First-principles data

Cs$_2$Sn$_2$O$_3$ (space group I2$_1$3, No. 199)
functional: r²SCAN+rVV10
total magnetic moment per atom: 0.0 Bohr magnetons per atom